Ru2 Ti3 [P4/mmm, #123], (110) facet, 6.5 Å thick layer by vdW-DF-cx → work function 4.10 eV
MoCr8, (101) film, about 8 Å thick ({310} on the underlying cubic axes), with W for the outermost Cr by HISS → work function 4.22 eV
Mo1 Nb1 S2 Se2 [Cm, #8], nanosheet, number of layers: 2 by r2SCAN+D3(BJ) (remark: doubtful) → work function 5.72 eV
CrCo2Ge [Fm-3m], (110) surface, 4.0 Å film by DFT (PBEsol) → work function 4.62 eV
WTi2VC4 [C2/m], (010) surface, 6.0 Å film by HSEsol → work function 4.19 eV
Au1 Ba2 Sr6 [Fm-3m, #225], (111) facet, 7.0 Å thick layer by DFT (PBEsol) → work function 2.59 eV
Ca1 P1 Zr1 [P4/nmm, #129], (100) facet, 10.2 Å thick layer by rVV10 → work function 3.60 eV
Cu2 Ti1 [P6/mmm, #191], (10-10) facet, 14.5 Å thick layer by HSE06 hybrid DFT → work function 4.77 eV
WRu2Ga [P4/mmm], (110) surface, 8.4 Å film by DFT (PBEsol) → work function 4.87 eV
C2 Ti1 V2 [R-3m, #166], (11-20) facet, 7.3 Å thick layer by DFT (PBEsol) → work function 3.67 eV
Al1 Sn2 Ti5 [I4/mcm, #140], (101) facet, 11.5 Å thick layer by MGGAC → work function 3.96 eV
Co1 In5 [I4/mcm, #140], (100) facet, 6.9 Å thick layer by HSE06 hybrid DFT → work function 4.03 eV
Au1 Ni1 Sn4 [P4/mmm, #123], (101) facet, 14.9 Å thick layer by BEEF-vdW → work function 4.37 eV
Pd3 Se2 [Cmcm, #63], (100) facet, 7.1 Å thick layer by DFT (PBEsol) → work function 4.93 eV
B2 Ta2 W1 [P4/mbm, #127], (100) facet, 15.2 Å thick layer by DFT (PBEsol) → work function 4.36 eV
LaPtPdAl2 [P4/nmm], (100) surface, 6.5 Å film by DFT (PBEsol) → work function 3.87 eV
Ni3AuInBi [P3m1], (11-20) surface, 4.4 Å film by r2SCAN+rVV10 → work function 4.44 eV
BaMgAu2Zn2 [P-3m1], (10-10) surface, 15.6 Å film by DFT (PBEsol) → work function 3.91 eV
Au1 Pd1 Sn1 [I4mm, #107], (110) facet, 10.0 Å thick layer by HSE12s → work function 4.63 eV
Al4 Cu1 Ni4 Pt1 [Amm2, #38], (010) facet, 3.8 Å thick layer by r2SCAN meta-GGA → work function 4.67 eV
Ba1 Mg1 Si1 [Pnma, #62], (010) facet, 7.1 Å thick layer by DFT-LDA → work function 3.27 eV
orthorhombic tungsten monoboride, (100) facet, 6.3 Å thick layer by DFT-LDA → work function 4.73 eV
Cu2 In3 Mg3 Rh1, slab cut parallel to the (10-10) plane, slab thickness of about 13 Å, surface indexed in the ordered cell by vdW-DF3-opt2 → work function 4.25 eV
Mg1 P1 Pd3 [P2_1/m, #11], (010) facet, 3.9 Å thick layer by r2SCAN meta-GGA → work function 4.44 eV
Hf4 Mo1 Pd1 [P4/mmm, #123], (110) facet, 11.7 Å thick layer by HSEsol → work function 4.27 eV
Mn1 Sb2 Sr1 [P4/nmm, #129], (100) facet, 8.7 Å thick layer by HSE06 hybrid DFT (remark: not the ground state; doubtful) → work function 3.69 eV
RuAsSe [P21/c], (001) surface, 14.1 Å film by DFT-LDA → work function 5.11 eV
In3 Ir2 Mg3 Rh1 [P-62m, #189], (10-10) facet, 19.9 Å thick layer by r2SCAN meta-GGA → work function 4.12 eV
Mo1 N6 Sc5 [C2/m, #12], (010) facet, 14.0 Å thick layer by DFT (PBEsol) → work function 2.56 eV
Hf2Zr3Se4Te6 [Cm], sheet, 2 layers by rVV10 → work function 5.02 eV
Ba1 Ca1 Sr4 [P4/mmm, #123], (110) facet, 13.3 Å thick layer by DFT (PBEsol) (remark: doubtful: this method may have relaxed the cell to another structure than the given one) → work function 2.54 eV
Zr4CuSe4S4 [F-43m], (001) surface, 15.6 Å film by DFT (PBEsol) → work function 4.75 eV